First-principles data

[GGA-PBEsol] BN in F-43m, La on B's site, charge +2 (remark: from a small supercell, whose images affect the defect strongly): distance from La to N (the nearest N) = 1.89 Å, stretching force constant between La and N (the nearest N) = 25.8 eV/Å², distance from La to N (the 2nd to 4th nearest N) = 2.04 Å, stretching force constant between La and N (the 2nd to 4th nearest N) = 20.2 eV/Å²